Simulation summary

## saddle point for the gas-phase GaH₂(CH₃) + H₂ → GaH₃ + CH₄ protonolysis reaction, singlet path
ωB97X-D3(BJ) results
breaking gallium–carbon bond distance: 2.19 Å
Ga-C Mayer bond order (breaking bond): 0.61
H–H distance of the bond being broken: 1.07 Å
Mayer bond-order index for the dissociating H-H bond: 0.38
Ga···H separation in the nascent bond: 1.76 Å
Mayer bond index for the forming Ga-H bond: 0.49

## transition state for gas-phase ligand exchange between Ga(C₂H₅)₃ and SiCl(CH₃)₃ to give Ga(C₂H₅)₂Cl and Si(CH₂CH₃)(CH₃)₃, singlet path
ωB97X-D3(BJ) results
breaking gallium–carbon bond distance: 2.04 Å
Ga-C Mayer bond order (breaking bond): 0.78
breaking silicon–chlorine bond distance: 2.55 Å
Si-Cl Mayer bond order (breaking bond): 0.52
Ga···Cl separation in the nascent bond: 2.41 Å
Mayer bond index for the forming Ga-Cl bond: 0.49

## pre-reaction complex of the gas-phase ligand exchange Ga(C₂H₅)₂(CH₃) + Al(CH₃)₃ → Ga(C₂H₅)(CH₃)₂ + Al(C₂H₅)(CH₃)₂, singlet
ωB97X-D3(BJ) results
Ga–C distance (bond broken in the reaction): 1.98 Å
Mayer bond order for the gallium–carbon bond that undergoes cleavage in the reaction: 1.06
Al–C distance (bond broken in the reaction): 2.13 Å
Mayer bond order for the aluminum–carbon bond that undergoes cleavage in the reaction: 0.59
Ga-C bond distance (bond that forms during the reaction): 2.18 Å
Mayer bond index of the Ga-C bond that the reaction creates: 0.56

## pre-reaction complex of the gas-phase protolysis Ga(CH₃O)(CH₃)₂ + CH₃OH → Ga(CH₃O)₂(CH₃) + CH₄, singlet
ωB97X-D3(BJ) results
Ga–C distance (bond broken in the reaction): 1.97 Å
Mayer bond order for the gallium–carbon bond that undergoes cleavage in the reaction: 1.05
H–O distance (bond broken in the reaction): 0.98 Å
Mayer bond order for the hydrogen–oxygen bond that undergoes cleavage in the reaction: 0.89
Ga-O bond distance (bond that forms during the reaction): 2.16 Å
Mayer bond index of the Ga-O bond that the reaction creates: 0.33